Calculated properties

Formula	Space group	Case	Functional	Remark	Result
SiH2Br* → SiH2* + Br* on the Si-terminated tetragonal MoSi2(112) surface	-	-	r2SCAN+rVV10//rev-vdW-DF2	not checked against measurements	reaction energy at infinite separation of the adsorbed species -0.56 eV
single gas-phase pair of neutral N and W atoms	-	lowest electronic state found, relative to the separated-atom limit	scalar-relativistic ωB97M-V	not checked against measurements	interatomic potential at 0.5 Å 771.4 eV; interatomic potential at 0.6 Å 424.4 eV; interatomic potential at 0.7 Å 238.5 eV
In-Ga-O in the amorphous phase (In:Ga at. ratio 3:1)	-	O atom (bonded to 2 In and 1 Ga; 2.78 Å from the defect) at interstitial H (charge +1; as a hydroxyl; nearest metals In at 2.5 Å, In at 2.7 Å, In at 2.7 Å, In at 2.9 Å and In at 3.0 Å)	r²SCAN	such values missed their lab check; a learned potential made the glass; includes a lasting rearrangement of the glass	¹⁷O C_Q 5.16 MHz; ηQ 0.62
Be/O co-substituted zinc-blende AlN with cation-site Be and anion-site O fractions of 2.08% and 2.08% respectively	-	stress-free, Al47BeN47O SQS supercell, one configuration	GGA-PBEsol	not checked against measurements	a-axis lattice parameter 4.370 angstrom
beta-Si3N4	P63/m, No. 176	phosphorus–vacancy complex (P_Si–V_N), net charge -3, electron spin 1/2, host N site with 3 bonds to Si averaging 1.74 Å, symmetry close to Cs	r2SCAN on HSE06 geometries	its atoms moved far from the named sites	total nitrogen spin population 0.34 electrons; total phosphorus spin population 0.53 electrons; total silicon spin population 0.13 electrons
gas-phase reaction vtms → Si(CH2)(CH3)(CHCH2) + CH4	-	vtms: vinyltrimethylsilane, SiC5H12	PBE0-D3(BJ)	not checked against measurements	molar reaction enthalpy at 298 K 208.7 kJ/mol; reaction entropy at 298 K and 1 bar 139 J/(mol K)
first transition state in the aqueous cleavage of the Ge-Si bond of Ge(SiH3)(OH)2-SiH3 (a cluster model of SiGe) by two HF	-	3 further explicit waters, etchant at 1 mol/L, its parts already together, direct path with no adduct; at this point: Ge-F forms and Ge-Si breaks	B3LYP-D4/C-PCM	-	Ge-Si bond distance (bond to the leaving group) 3.673 angstrom; imaginary frequency magnitude 46 cm^-1; incipient Ge–F bond length 1.806 angstrom; angle of the bond being formed to the leaving-group bond 161 deg
clean m-ZrO2(-111)	-	surface Zr atom (bonded to 6 O, and to N of the adsorbate; 1.3 Å below the adsorbate-free surface's top heavy atom) beside intact adsorbed pyridine, surface coverage 0.75 nm⁻²	HSE06 ΔSCF on r2SCAN+rVV10 geometries	its lab check passed, but had no case like this; less sure for a transition metal in a compound	binding energy offset of the zirconium 3d5/2 photoemission peak from the substrate's own peak 0.00 eV
cyclic surface species cyclo[CH2CH2CH2CHCH] on the mixed cobalt/silicon-terminated CoSi2(110) face	-	-	detailed balance with unit sticking on optB88-vdW//rev-vdW-DF2	the same calculation in rev-vdW-DF2 missed its lab check on binding energies	log10 k_des(200 °C) in s⁻¹ 2.9; log10 k_des(300 °C) in s⁻¹ 5.5; log10 k_des(400 °C) in s⁻¹ 7.3
wurtzite AlN with Mg on 16.7% of the cation sites and Ti on 16.7% of the cation sites	-	(0001) film at +1% biaxial strain, one quasi-random Al32Mg8Ti8N48 cell	r2SCAN+rVV10	-	ECN of Al 3.9; mean bond length of aluminum atoms 1.901 angstrom; ECN of Mg 3.9; mean bond length of magnesium atoms 2.059 angstrom; ECN of Ti 3.9; mean bond length of titanium atoms 1.926 angstrom
atomic H adsorbate on the Ru(10-10) slab	-	1.4 H atoms per nm², energetically preferred site	RPBE on rescaled rev-vdW-DF2 geometries	the same calculation in rev-vdW-DF2 missed its lab check on pure metals	energy change per hydrogen atom adsorbed from H2 gas (negative if energy is released) -0.43 eV
amorphous 3:2:1 indium-gallium-zinc oxide	-	In atom (bonded to 5 O; 3.69 Å from the defect) at interstitial H (charge -1; as H on metal; nearest metals Ga at 1.6 Å, In at 2.5 Å, In at 2.7 Å, Ga at 3.2 Å and Ga at 3.3 Å)	LAK on r2SCAN geometries	such values missed their lab check, which had only other elements; a learned potential made the glass; usually not the lowest form at this charge; includes a lasting rearrangement of the glass	¹¹⁵In NQCC (C_Q) 77 MHz
ferroelectric orthorhombic HfO2	-	vacancy on the oxygen sublattice (V_O), charge +1, spin 1/2, on the O site with 3 Hf at a mean 2.10 Å, about C1 symmetry, nucleus: Hf with 7 O at 2.04 to 2.26 Å, 6.47 Å from the atom with the most spin	PBEsol on HSE06 geometries	hardly checked against measurements for such a metal; the electron may be partly the host's own; the orbital term is left out, and may be large; the isotropic part lacks core polarization	isotropic hyperfine coupling constant of ¹⁷⁷Hf 18.4 MHz; ¹⁷⁷Hf dipolar HFC A_dip (A∥ = A_iso + 2A_dip) 0.52 MHz
ZB Al0.67Sc0.33N:Mg (Mg on 6.25% of cation sites, compensating V_N on 2.08% of N sites)	-	stress-free, Al29Sc16Mg3N47 SQS supercell, one configuration	r²SCAN	not checked against measurements	a-axis lattice parameter 4.571 angstrom
AlMe2Cl adsorbed on bare α-quartz SiO2(0001), closed by siloxane bridges	-	non-dissociative adsorption, θ = 0.70 nm⁻²	rev-vdW-DF2//r2SCAN+rVV10	not checked against measurements; counts from the monomer, though the vapour can be largely dimers	binding energy to the surface (negative if bound) -0.48 eV
2H-WSe2	P63/mmc	interstitial P	HSE	a lower state may be missing; this method missed its lab check on levels	ZPL (e⁻ capture at q = 0) 1.14 eV; reorganisation energy λ for electron capture by a centre of charge 0 0.08 eV; mean phonon energy Eph for capture of an electron by the 0 charge state 31 meV; classical NMP barrier (e⁻ capture, initial charge state 0) 3.55 eV; PL band maximum ħω_max for radiative capture of a CBM electron in charge state 0 1.06 eV; FWHM at 300 K of the luminescence from electron capture by a centre of charge 0 0.16 eV
amorphous Al2O3 on amorphous InGaZn4O7	-	O atom (bonded to 3 Al at 1.77 to 1.94 Å; 4.7 Å from the defect's centre; 3.6 Å into the amorphous Al2O3 from the interface) at an O vacancy with added 2 H (charge +4; 0.1 Å into the amorphous InGaZn4O7 from the interface) in a stack	HSE	one small model of the interface; includes a wider rearrangement of the stack; the passivant doesn't stay bonded at the defect	oxygen partial atomic charge (IAO scheme, ground state) -0.89 e
polar Pca2₁ HfO2 containing Sc on 12.5% of cation sites together with compensating O-site vacancies on 3.12% of O sites	-	stress-free, Hf28Sc4O62 SQS supercell, one configuration	r2SCAN+rVV10	not checked against measurements	a-axis lattice parameter 5.204 angstrom; lattice constant b 5.030 angstrom; unit-cell parameter c 5.055 angstrom
reaction Ta(Cp)* + H* → Ta* + CpH* on Si-terminated TaSi2(10-12)	-	-	rev-vdW-DF2	this method puts whole depositions too far uphill	reaction energy at infinite separation of the adsorbed species 2.39 eV
fluorinated α-Al2O3(0001), with 15.3 F per nm²	-	reaction Al* + 3 F* + Hdmae(g) → Al vacancy + AlF2(dmae)(g) + HF(g) (dmae = 2-dimethylaminoethoxide) at a top Al atom (originally bonded to 3 O and 3 F), 1.37 nm² cell	rev-vdW-DF2//r2SCAN+rVV10	r2SCAN+rVV10 missed its lab check on which materials etch	energy of the overall reaction per atom removed 3.23 eV
Rh(CH3NC(CH3)NCH2)(CO)2(ad) → Rh(CO)2(ad) + CH3NC(CH3)NCH2(ad) on RhAl(110) (Al/Rh termination)	-	-	r2SCAN+rVV10//rev-vdW-DF2	this method puts whole depositions too far uphill	reaction energy at infinite separation of the adsorbed species -0.67 eV
clean NiSi(010) slab (Miller indices referred to the Pnma cell with b shortest)	-	surface Ni atom (bonded to H and 4 Si, and to Si of the adsorbate; 0.2 Å above the adsorbate-free surface's top heavy atom) beside intact adsorbed SiH3(NiPr2), surface coverage 0.89 nm⁻²	PBEsol ΔSCF on r2SCAN+rVV10 geometries	its lab check passed, but had no case like this; the thin slab distorts; the surface is metastable, as it has a lower form	binding energy offset of the nickel 2p3/2 photoemission peak from the substrate's own peak 0.09 eV
amorphous InGaZnO4	-	O atom (bonded to 3 In and 1 Zn; 2.80 Å from the defect) at an O vacancy holding two H (charge 0; as two H on metals; the missing O was bonded to 2 In, 1 Ga and 1 Zn; nearest metals Ga at 2.1 Å, In at 2.2 Å, Zn at 2.3 Å, In at 2.5 Å and Zn at 3.2 Å)	r²SCAN	such values missed their lab check; a learned potential made the glass	¹⁷O C_Q -1.30 MHz; ηQ 0.89
slab model of the monoclinic Hf0.5Zr0.5O2 (100) surface (P21/c, free-standing, 6 cation layers)	-	alternating planes of hafnium and zirconium, oxygen atoms added as peroxide, 1 on each face per 27 Å² cell	r2SCAN+rVV10	not checked against measurements	layer-averaged cation Bader charge (cation layer 1, numbered from the side with the higher vacuum level) 2.58 e; layer-averaged cation Bader charge (cation layer 2, numbered from the side with the higher vacuum level) 2.65 e; layer-averaged cation Bader charge (cation layer 3, numbered from the side with the higher vacuum level) 2.66 e; layer-averaged cation Bader charge (cation layer 4, numbered from the side with the higher vacuum level) 2.66 e; layer-averaged cation Bader charge (cation layer 5, numbered from the side with the higher vacuum level) 2.66 e; layer-averaged cation Bader charge (cation layer 6, numbered from the side with the higher vacuum level) 2.59 e